Simulation summary

Within DFT-r2SCAN, an O atom (bonded to 1 In and 3 Zn; 2.46 Å from the defect) at an O vacancy holding one H (charge +1; as H on metal; the missing O was bonded to 2 In and 2 Zn; nearest metals In at 2.0 Å, Zn at 2.2 Å, Zn at 2.2 Å, In at 2.6 Å and Zn at 3.2 Å) in amorphous InGaZnO4 (remark: not checked against measurements; a learned potential made the glass; without the cell's charged background, about 0.2 eV higher per unit of positive charge; with the core hole its sign may differ) is found to have an initial-state chemical shift of the O 1s binding energy from its mean in the defect-free film of 0.07 eV and a ΔE_B(O 1s, initial state) with respect to the same site in the defect-free cell of 0.26 eV.